First-principles data

crystal & symmetry & system & method & remark & result \\
\hline
V_N near the SiO2/GaN interface on the polar faces of GaN & - & 5.9 Å deep in GaN from interface 2, the N-polar (000-1) face of GaN in contact with SiO2, 4-fold Ga coordinated & TASK & one site in one model; the same calculation in HSE06 missed its lab check & thermodynamic charge-state transition energy (+1/0) from the valence band top of GaN 2.58 eV; thermodynamic charge-state transition energy (0/-1) from the valence band top of GaN 2.63 eV \\
an isolated pair of neutral He and Ar atoms & - & lowest electronic state found, relative to the separate atoms & scalar-relativistic MP2 & the same calculation in r2SCAN missed its lab check on noble gases' repulsion below 80 eV & E_int at R = 2 Å 0.609 eV; E_int at R = 2.2 Å 0.274 eV; E_int at R = 2.4 Å 0.118 eV; E_int at R = 2.6 Å 0.047 eV; E_int at R = 2.8 Å 0.016 eV \\
the aqueous conversion of [In(C2H8N2)(H2O)4]³⁺ (octahedral, singlet, ligand bound by 2 amine N) to [In(C2H9N2)(OH)(H2O)4]³⁺ (octahedral, singlet, ligand bound by 1 amine N, protonated at amine N) & - & balanced by liquid water; ligand, in any protonation state: ethylenediamine & ωB97M-V/SMD//B3LYP-D4 with no outer waters & not checked against measurements & standard-state Gibbs free energy change (25 °C) 15.2 kJ mol⁻¹ \\
iridium (Ir) & Fm-3m, cubic & self-supporting film (orientation (100), thickness 0.77 nm), 4-atomic-layer-thick film & PBEsol + non-self-consistent spin-orbit coupling on rescaled r2SCAN geometries & - & Fermi-level DOS per atom 1.45 states/(eV atom) \\
SiCl3I* → SiCl3* + I* on the Si-terminated tetragonal MoSi2(112) surface & - & - & RPBE//rev-vdW-DF2 & the reactant is unbound in this method, so this means little & Ea from the adsorbed reactant 0.62 eV \\
nickel monoaluminide (NiAl) & Pm-3m, cubic & V_Al–C complex, C coordinated by 5 Ni and 1 Al, host Ni displaced from the lattice sites & r2SCAN & - & lowest of the three local vibrational mode energies of C (host atoms fixed) 57 meV; ħω_2 of C in the frozen host (ω1 ≤ ω2 ≤ ω3) 71 meV; highest C vibrational frequency ħω in the rigid-lattice approximation 96 meV \\
molybdenum monophosphide (MoP) & P-6m2, hexagonal & diffusion of interstitial hydrogen, ∥ [001] (fastest axis), w/o tunneling & RPBE + harmonic transition-state theory on rescaled r2SCAN geometries and vibrations & not checked against measurements & log₁₀[D(100 °C)/(m² s⁻¹)] -22.6; log₁₀[D(400 °C)/(m² s⁻¹)] -15.1; log₁₀[D(800 °C)/(m² s⁻¹)] -11.6; diffusion Ea (local Arrhenius slope, 400 °C) 1.26 eV; log10 of the diffusion pre-exponential factor D0 (m²/s) at 400 °C -5.7 \\
η-MgZn2 & P63/mmc, hexagonal & structure optimized with r2SCAN & PBEsol & - & ρ₀λ product along a (constant mean free path approximation) 14.3 ×10⁻¹⁶ Ω m²; resistivity–mean free path product for transport along c, constant-λ approximation 14.5 ×10⁻¹⁶ Ω m²; ρ0λ from the directionally averaged conductivity in the constant-mean-free-path approximation 14.4 ×10⁻¹⁶ Ω m² \\
gas-phase reaction TiCl3(O2CH) → TiCl3 + O2CH & - & - & a collision-limit estimate on PBE0-D3(BJ) & not checked against measurements & log10(k∞,max/s⁻¹) at 200 °C -20.7; log10(k∞,max/s⁻¹) at 300 °C -13.7; log10(k∞,max/s⁻¹) at 400 °C -8.9 \\
[RuO2(H2O)4]²⁺ in aqueous solution & - & geometry: octahedral, multiplicity: 3 & ωB97M-V/SMD//B3LYP-D4 with no outer waters & - & Ru IAO atomic charge 1.76 e; mean q_IAO per H₂O ligand 0.23 e; ⟨q_IAO(O_oxo)⟩ -0.34 e; IAO partial charge of the most positively charged hydrogen atom 0.463 e; spin population on Ru 0.74 \\
freestanding Hf0.5Zr0.5O2 membrane with (011) faces and 8 cation layers, derived from the polar oIII polymorph (Pca2_1) & - & polarization along c, Hf and Zr on alternating planes, (1×2) surface cell of 75 Å² with 3 extra F⁻ on the positive side and 3 F on O sites on the negative side & r2SCAN+rVV10 & not checked against measurements & E_rel of the parent crystal (reference: bulk monoclinic P21/c) 38.7 meV per cation; vacuum level of the positively polarized surface relative to the negatively polarized surface -0.01 eV \\
the gas-phase reaction AlH2(NEt2) → AlH(NEt2) + H & - & - & r2SCAN-D4//PBE0-D3(BJ) & not checked against measurements & BDE at 298 K 339.5 kJ mol⁻¹ \\
gas-phase reaction Sn(SMe)4 → Sn(SMe)3 + SMe & - & - & PBE0-D3(BJ) & not checked against measurements & BDE at 298 K 264.7 kJ mol⁻¹; ΔS of reaction at T = 298 K and p = 1 bar 185 J/(mol K) \\
elementary step TiI4* + AlI3* → AlI4* + TiI3* on Al-terminated Al3Ti(110) & - & - & harmonic transition-state theory on rev-vdW-DF2 & this method missed its lab check on barriers; a pose with a barely broken bond is lower; the program warned about an electronic state; close to its periodic image, so may depend on the cell's size; only an estimate, as no saddle converged; further bonds break past the saddle & log10 kb (s⁻¹ per site, unit coverages) at 300 °C 7.9 \\
amorphous In-Ga-Zn oxide (In:Ga:Zn = 1:1:2) & - & O atom (bonded to 1 Ga and 2 Zn at 1.85 to 2.03 Å), defect-free, quenched sample 2 & HSE06 on r2SCAN geometries & such values missed their lab check; a learned potential made the glass & ¹⁷O quadrupolar coupling constant C_Q -3.56 MHz \\
the gas-phase dissociative ionization e⁻ + TiOI → TiI⁺ + O + 2 e⁻ & - & - & r2SCAN-D4//ωB97X-D3(BJ) & not checked against measurements & thermochemical threshold Eth(0 K) 14.02 eV \\
substrate-free HfO2 film 6 cation layers thick, cut parallel to the (100) plane of the monoclinic P21/c crystal & - & peroxo groups on both surfaces from 1 additional O per 27 Å² on each & r2SCAN+rVV10 & not checked against measurements & avg. O bond length (O CN = 2, lower-E_vac side) 1.95 Å; average Bader charge of O bonded to 2 cations at the surface with the lower vacuum level -1.19 e; avg. O bond length (O CN = 4, lower-E_vac side) 2.22 Å; average Bader charge of O bonded to 4 cations at the surface with the lower vacuum level -1.36 e; mean bond length of peroxide O bound to 2 cations (at the face with the lower vacuum level) 2.18 Å; mean Bader charge of peroxide O bound to 2 cations (at the face with the lower vacuum level) -0.65 e \\
surface reaction CH3OH_ads → CH3O_ads + H_ads on NiSi(010) terminated by both Ni and Si atoms (axis convention b < a < c) & - & - & harmonic transition-state theory on RPBE//rev-vdW-DF2 & - & log10(k1/s⁻¹), forward step, T = 200 °C 12.2; log10(k1/s⁻¹), forward step, T = 300 °C 12.3; log10(k1/s⁻¹), forward step, T = 400 °C 12.4; log10 kb (s⁻¹ per site, unit coverages) at 300 °C 3.1; log₁₀ of the surface reaction probability per collision from the gas phase at 300 °C -2.3 \\
polar orthorhombic (Pca21) HfO2 with Ba on 3.12% of the cation sites and compensating vacancies on 1.56% of the O sites & - & -3% biaxially strained (001) film, disorder represented by a single Hf31BaO63 SQS, concerted polarization flip along the tetragonal pathway & HSE06 on r2SCAN+rVV10 geometries & - & theoretical band gap Eg (at the transition state) 5.42 eV \\
amorphous gallium zinc oxide with an atomic Ga:Zn ratio of 1:5 & - & O atom (bonded to 1 Ga and 3 Zn; 3.81 Å from the defect) at an O vacancy holding one H (charge +1; as H on metal; the missing O was bonded to 1 Ga and 2 Zn; nearest metals Ga at 1.9 Å, Zn at 2.0 Å, Zn at 2.6 Å, Zn at 2.8 Å and Zn at 2.9 Å) & r2SCAN & such values missed their lab check; a learned potential made the glass; includes a lasting rearrangement of the glass & ¹⁷O quadrupolar coupling constant C_Q -2.87 MHz; quadrupole asymmetry parameter η 0.22 \\
(110) surface of molybdenum with a 2×1 superstructure of oxygen in threefold hollows at half-monolayer coverage & - & S atom (bonded to 3 O and C) of intact adsorbed MeSO3H, adsorbate coverage of 0.89 per nm² & PBEsol ΔSCF on r2SCAN+rVV10 geometries & its lab check passed, but had no case like this; at best metastable, as a reacted form is lower & S 2p3/2 core-level binding energy relative to EF (calibrated against one experimental peak) 168.22 eV \\
the Ni adatom on Ni/Si-terminated fluorite NiSi2(331) & - & ideal cut, lowest-energy termination & RPBE + transition-state theory with r2SCAN vibrations & the same calculation in r2SCAN missed its lab check on pure metals' adatoms; a lower path may exist; this ideal face wouldn't be stable in equilibrium & log10[Dd (cm²/s)] across [-110] at T = 300 °C -18.9 \\
gallium mononitride (GaN) & - & complex formed by an aluminum-on-gallium substitution and a gallium vacancy, charge 0, spin 3/2, about Cs symmetry, nucleus: Al with 4 N at 1.87 to 1.91 Å, part of the defect, 4.7 Å from the atom with the most spin & HSE06 & the isotropic part lacks core polarization & smallest-magnitude principal component of A(²⁷Al) -6.67 MHz; principal ²⁷Al hyperfine coupling of second-largest magnitude -7.69 MHz; ²⁷Al principal hyperfine constant Aii (largest in magnitude) -7.87 MHz \\
rutile titanium(IV) oxide & - & titanium vacancy, charge -1, spin 1/2, about C1 symmetry, nucleus: Ti with 6 O at 1.77 to 2.14 Å, 2.88 Å from the atom with the most spin & r2SCAN on HSE06 geometries & this charge is never the stable one; the state is in doubt & CQ(⁴⁷Ti) -34.2 MHz; local spin population from Voronoi analysis -0.002 electrons \\
hydroxylated α-Al2O3(0001), with 15.3 bridging OH per nm² & - & B atom (bonded to 3 F, and to O of the surface) of intact adsorbed BF3, coverage 0.73 per nm² & r2SCAN ΔSCF on r2SCAN+rVV10 geometries & not checked against measurements & B 1s XPS peak shift in binding energy, referenced to B with 3 bonded F neighbours in BF3 vapour -4.13 eV; initial-state contribution to the boron 1s chemical shift from boron with 3 bonded fluorine neighbours in BF3 vapour -1.96 eV; final-state contribution to the B 1s core-level shift relative to B bonded to 3 F in gas-phase BF3 -2.17 eV \\
MgF2(110) & - & reaction Mg* + F* + CH4(g) → Mg(CH3)* + HF(g) at a top Mg atom (originally bonded to 5 F), 1.58 nm² surface cell & r2SCAN+rVV10 & not checked against measurements; a state may be metastable & reaction energy ΔE for taking up the ligand 3.58 eV \\
solution-phase reaction CH3C(O)OOH + Ge(OH)(GeH3)(SiH3)2 → CH3COOH + Ge(OH)(SiH3)2(OGeH3) (solvent: water) & - & purely implicit solvation in pure water, undissociated molecules at 1 M & r2SCAN-D4/SMD//B3LYP-D4 & checked against only a few measurements & ΔG_rxn at 25 °C -347.2 kJ mol⁻¹ \\
gas-phase reaction SiF(CH3)3 → SiF(CH2)(CH3)2 + H & - & - & ωB97M-V//PBE0-D3(BJ) & not checked against measurements & heat of reaction, ΔH, at 298 K 426.9 kJ mol⁻¹ \\
the gas-phase ion-pair formation e⁻ + PhNHMe → C7H8N⁺ (SMILES C[N]c1ccccc1) + H⁻ + e⁻ & - & parent molecule: N-methylaniline & ωB97M-V//ωB97X-D3(BJ) & not checked against measurements & thermochemical threshold Eth(0 K) 10.62 eV \\
Zn_Mo defect in a free-standing 2H-MoS2 monolayer & - & - & r2SCAN+rVV10 & not checked against measurements & defect formation energy in the neutral charge state, with chemical potentials set by hcp Zn and bcc Mo 5.42 eV \\
amorphous SiOₓ with x = 1.5 (modelled as Si44O66) & - & one H2O molecule, at one cell's bottleneck, in a ring of 10 Si and 9 O atoms, centred 2.52 Å from the nearest atom of the undisturbed glass, closest contact H to O 1.76 Å & transition-state theory on r2SCAN+rVV10 & not checked against measurements; the glass is a bond-switching model; uncertain by an order of magnitude or more; a real film may be far more permeable & log₁₀ gas permeability in mol·m/(m²·s·Pa), that cell, dilute limit, 200 °C -13.9; log₁₀ gas permeability in mol·m/(m²·s·Pa), that cell, dilute limit, 400 °C -14.2; log₁₀ gas permeability in mol·m/(m²·s·Pa), that cell, dilute limit, 900 °C -14.4 \\
clean (110) facet of W & - & reaction [CH3O3S]* + Hf(NMe2)4 → NMe2* + [CH3O3S]Hf(NMe2)3* (Hf(NMe2)4 = tetrakis(dimethylamido)hafnium) at a full inhibitor layer of methanesulfonic acid (bound by MeSO3H → CH3SO3* + ½ H2; 6.1 per nm²), less one molecule per cell,, 1.48 nm² supercell & rev-vdW-DF2//r2SCAN+rVV10 & not checked against measurements & reaction energy to the adsorbed products, relative to the separated reactants 1.01 eV \\